First-principles data

When HfMgSb$_{2}$Y$_{2}$ (P-4m2) is calculated with r²SCAN, the phonon-limited resistivity at 300 K along the best direction in r2SCAN is 40.15 μΩ cm, the ratio of the highest to the lowest resistivity by direction in r2SCAN is 2.98, the phonon-limited resistivity at 77 K by Ziman's formula in r2SCAN is 9.97 μΩ cm, the rise of the phonon-limited resistivity with temperature at 300 K in r2SCAN is 0.35 % per K, the Drude lifetime of the electrons at 300 K in r2SCAN is 11.7 fs and the plasma energy in r2SCAN is 2.85 eV. When Sc3AlN (Pm-3m) is calculated with r²SCAN, the phonon-limited resistivity at 300 K along the best direction in r2SCAN is 22.66 μΩ cm, the ratio of the highest to the lowest resistivity by direction in r2SCAN is 1, the phonon-limited resistivity at 77 K by Ziman's formula in r2SCAN is 1.74 μΩ cm, the rise of the phonon-limited resistivity with temperature at 300 K in r2SCAN is 0.42 % per K, the Drude lifetime of the electrons at 300 K is 22.5 fs and the plasma energy in r2SCAN is 3.10 eV. We ran r²SCAN on NaPPt (P2$_{1}$3) and found that its phonon-limited resistivity at 300 K along the best direction in r2SCAN is 46.83 μΩ cm, its ratio of the highest to the lowest resistivity by direction in r2SCAN is 1, its phonon-limited resistivity at 77 K by Ziman's formula in r2SCAN is 7.83 μΩ cm, its rise of the phonon-limited resistivity with temperature at 300 K is 0.37 % per K, its Drude lifetime of the electrons at 300 K in r2SCAN is 12.3 fs and its plasma energy in r2SCAN is 2.91 eV. We ran r²SCAN on PdSb$_{3}$Zr$_{2}$ (P-4m2) and found that its phonon-limited resistivity at 300 K along the best direction in r2SCAN is 28.67 μΩ cm.